{"formula": "ordered In0.25Ga0.25Al0.5Sb", "sg": "Pmm2", "xc": "PBEsol", "lowest optical phonon at the zone centre (negative if imaginary) [cm⁻¹]": 41.90}